Computed values

Calculations on CF3COOH adsorbed on Ru(0001), with a full layer of H in fcc hollows (coverage 0.99 per nm², intact) with r2SCAN+rVV10 (remark: at best metastable, as a reacted form is lower in r2SCAN+rVV10) yield a q_ads (Bader, net) of -0.04 e and a work function change upon adsorption of 0.08 eV.

Calculations on BuNH2 adsorbed on Co(0001), with a full layer of H in fcc hollows (adsorbed without dissociation, 1.19/nm²) with r2SCAN+rVV10 yield a q_ads (Bader, net) of 0.09 e, a work function change upon adsorption of -1.08 eV and an absolute Hirshfeld spin moment of the adsorbate of 0.03 μB.

Calculations on CF2 on amorphous SiO2 with 4.1 OH/nm² (adsorbed without dissociation, 0.69/nm²) with r2SCAN+rVV10 (remark: one small patch, and a learned potential made the glass; the surface is metastable, as it has a lower form; at best metastable, as a reacted form is lower in r2SCAN+rVV10) yield a q_ads (Bader, net) of 0.04 e and an adsorbate-induced shift of the vacuum level of -0.04 eV.

With rev-vdW-DF2, we obtain for CH3C(CH)OH(ads) on Mo(110) a total net Bader charge summed over the adsorbate atoms of -0.98 e, an adsorption-induced work function shift Δφ for a surface area of 1.12 nm² per adsorbate of -0.47 eV and a highest harmonic wavenumber of the adsorbate of 3450 cm-1.

With rev-vdW-DF2, we obtain for Al(CH3CH(CH2)CH3)3Cl adsorbed on Al-terminated θ-CuAl2(001) a total net Bader charge summed over the adsorbate atoms of -0.98 e, an adsorption-induced work function shift Δφ for a surface area of 1.83 nm² per adsorbate of 0.22 eV and a highest harmonic wavenumber of the adsorbate of 3003 cm-1.

With rev-vdW-DF2, we obtain for Ni(CH2CHCH2)/NiSi(010) (Ni/Si-terminated, axis convention b < a < c) a total net Bader charge summed over the adsorbate atoms of -0.78 e, an adsorption-induced work function shift Δφ for a surface area of 1.16 nm² per adsorbate of -0.49 eV and a highest harmonic wavenumber of the adsorbate of 3115 cm-1.

Calculations on AlMe3 adsorbed on bare α-Al2O3(1-102) (adsorbed without dissociation, 0.82/nm²) with r2SCAN+rVV10 yield a q_ads (Bader, net) of 0.03 e and an adsorbate-induced shift of the vacuum level of -0.16 eV.

With r2SCAN+rVV10, we obtain for Rh(acac)3 precursor on bare Cu(111) (adsorbed without dissociation, 0.67/nm²) a q_ads (Bader, net) of -0.07 e and a work function change upon adsorption of -1.34 eV.

With rev-vdW-DF2, we obtain for atomic Co adsorbed on Co/Si-terminated CoSi(100) precovered with 13.7 Si per nm² (surface cell area 1.17 nm²) a total net Bader charge summed over the adsorbate atoms of -0.49 e, an adsorption-induced work function change of 0.00 eV and a highest harmonic wavenumber of the adsorbate of 247 cm-1.

Calculations on atomic F adsorbed on fluorinated bixbyite In2O3(111), with 3.4 bridging F per nm² (coverage 0.56 per nm²) with r2SCAN+rVV10 (remark: a self-trapped state could be lower; the gap nearly closes, so it's sensitive to the cell and method) yield a q_ads (Bader, net) of -0.79 e, an adsorbate-induced shift of the vacuum level of 0.12 eV and an absolute Hirshfeld spin moment of the adsorbate of 0.00 μB.

Calculations on SiF3(ads) on Rh(211) with rev-vdW-DF2 yield a total net Bader charge summed over the adsorbate atoms of 0.09 e, an adsorption-induced work function shift Δφ for a surface area of 1.07 nm² per adsorbate of 0.59 eV and a highest harmonic wavenumber of the adsorbate of 839 cm-1.

Calculations on BF3 on OH-terminated 4H-SiC(0001), all top-layer Si dangling bonds capped by OH (adsorbed without dissociation, 1.02/nm²) with r2SCAN+rVV10 (remark: an idealized termination) yield a q_ads (Bader, net) of -0.05 e and an adsorbate-induced shift of the vacuum level of 0.85 eV.

Calculations on atomic Al adsorbed on Al/Ni-terminated NiAl(110) precovered with 10.7 O per nm² (0.94 nm² cell) with rev-vdW-DF2 yield a total net Bader charge summed over the adsorbate atoms of 2.44 e, an adsorption-induced work function change of -0.72 eV and a highest harmonic wavenumber of the adsorbate of 462 cm-1.

With rev-vdW-DF2, we obtain for oxygen adatom on CO-precovered iridium (111) (5.8 × 10¹⁴ CO per cm²) (surface cell area 1.03 nm²) a total net Bader charge summed over the adsorbate atoms of -0.77 e, an adsorption-induced work function change of 0.05 eV and a highest harmonic wavenumber of the adsorbate of 497 cm-1.

With r2SCAN+rVV10, we obtain for RuO4 on hydroxylated bixbyite Y2O3(111) with 3.1 bridging OH per nm² (adsorbed without dissociation, 0.52/nm²) (remark: the gap nearly closes, so it's sensitive to the cell and method) a q_ads (Bader, net) of -0.48 e and an adsorbate-induced shift of the vacuum level of 0.57 eV.

With rev-vdW-DF2, we obtain for B2/t-MoSi2(112) (Si-terminated) a total net Bader charge summed over the adsorbate atoms of -1.75 e, an adsorption-induced work function shift Δφ for a surface area of 1.24 nm² per adsorbate of 0.26 eV and a highest harmonic wavenumber of the adsorbate of 1135 cm-1.